crystal	space group	system	theory	result
Si3C	R3m	-	DFT (PBEsol)	DOS near EF (about ±0.2 eV) 0.223 states/eV per atom; mean carrier speed at the Fermi energy 8.117 10⁵ m/s
TlAs	-	(110) film, about 9 Å thick	PBE+D3(BJ)	calculated lowest direct bandgap 0.276 eV